We ran DFT-PBEsol on Hf3Pb (Pm-3m) and found that its density of electronic states g(E) within roughly 0.2 eV on either side of the Fermi level is 1.008 states/eV per atom and its average band velocity magnitude at EF is 3.261 10⁵ m/s.